Calculated properties

- gas-phase ion-pair formation e⁻ + AlMe3(CO) → AlMe2(CO)⁺ + CH3⁻ + e⁻: CCSD(T)//ωB97X-D3(BJ) (remark: not checked against measurements) thermochemical threshold Eth(0 K) 9.23 eV
- gas-phase ionizing electron–Ga(O₂CH)₂ collision yielding Ga(O₂CH) + O₂CH⁺ + 2e (fragment ion rearranged): CCSD(T)//ωB97X-D3(BJ) (remark: not checked against measurements) thermochemical threshold Eth(0 K) 9.91 eV